Simulation summary

Formula; Space group; Case; Method; Remark; Result; measured
SnMoO3F2; P1; -; HSE06; -; calculated minimum vertical gap between the valence and conduction bands 3.41 eV; -
orthorhombic HCl; -; -; HSE06; -; calculated minimum vertical gap between the valence and conduction bands 7.27 eV; -
Mg2PI; R-3m; -; HSE06; -; calculated minimum vertical gap between the valence and conduction bands 3.48 eV; -
PbZn5P2Br6; Pm; -; HSE06; -; calculated minimum vertical gap between the valence and conduction bands 2.71 eV; -
erbium scandium oxide ErSc3O6; I212121; spin-restricted; r²SCAN; 4f levels left out; calculated minimum vertical gap between the valence and conduction bands 4.64 eV; -
rubidium palladium sulfide Rb2Pd3S4; Fddd; -; HSE06; -; "calculated minimum vertical gap between the valence and conduction bands 2.48 eV; density 4.48 g cm⁻³; energy above the convex hull of competing phases -82 meV/atom"; -
AlWO3F3; R3; -; HSE06; -; calculated minimum vertical gap between the valence and conduction bands 5.56 eV; -
gallium sulfide GaS; C2/m; -; r2SCAN+rVV10; -; calculated minimum vertical gap between the valence and conduction bands 2.23 eV; GaS (hexagonal layered, P63/mmc): smallest direct gap = 3.1 eV
CsBr2Cl; Pnma; -; HSE06; -; calculated minimum vertical gap between the valence and conduction bands 3.57 eV; -
KAgCO3; P-6; -; HSE06+D3; -; "calculated minimum vertical gap between the valence and conduction bands 4.68 eV; density 3.80 g cm⁻³; energy above the convex hull of competing phases 34 meV/atom"; KAgCO3 (phase not stated): density = 3.769 g/cm³
RbGeICl2; Cm; -; HSE06; -; calculated minimum vertical gap between the valence and conduction bands 1.38 eV; -
CaPb2Cl6; I4/mmm; -; HSE06; -; calculated minimum vertical gap between the valence and conduction bands 4.92 eV; -
BaPbSn2O6; R3; -; HSE06; -; "calculated minimum vertical gap between the valence and conduction bands 3.12 eV; density 8.14 g cm⁻³"; -
cesium cadmium bromide CsCd2Br5; Cmmm; -; HSE06+D3; -; "calculated minimum vertical gap between the valence and conduction bands 2.65 eV; density 5.05 g cm⁻³; energy above the convex hull of competing phases 62 meV/atom"; -
GaSnO(BO3); Pbcn; -; HSE06; -; calculated minimum vertical gap between the valence and conduction bands 2.49 eV; -
calcium phosphide Ca5P8; C2/m; -; HSE06; -; calculated minimum vertical gap between the valence and conduction bands 1.91 eV; -
Pb2(PF6)F3; P321; -; HSE06; -; calculated minimum vertical gap between the valence and conduction bands 6.94 eV; -
Sb2SiS3F4; C2; -; HSE06; -; calculated minimum vertical gap between the valence and conduction bands 3.17 eV; -
InAlCl4; I41/a; -; HSE06+D3; -; "calculated minimum vertical gap between the valence and conduction bands 5.11 eV; density 2.57 g cm⁻³; energy above the convex hull of competing phases 17 meV/atom"; -
ZnBeGeS4; I-4; -; HSE06; -; "calculated minimum vertical gap between the valence and conduction bands 4.01 eV; density 3.35 g cm⁻³; energy above the convex hull of competing phases 34 meV/atom"; -
CaI3(SCN); P21; -; HSE06; -; calculated minimum vertical gap between the valence and conduction bands 2.05 eV; -
infinite-layer SrFeO2; -; -; r²SCAN; -; calculated minimum vertical gap between the valence and conduction bands 1.07 eV; -
Cs3SbS3; P213; -; HSE06; -; "calculated minimum vertical gap between the valence and conduction bands 3.60 eV; calculated E_g (with SOC) 3.49 eV"; -
KY2CuS4; Cmcm; -; HSE06; -; calculated minimum vertical gap between the valence and conduction bands 2.08 eV; -